According to DFT (PBEsol), monoclinic Co4IrPdPt2 [P2/c, #13] (SL with (m, n) = (2, 2)) has a formation enthalpy of 0.04 eV atom⁻¹.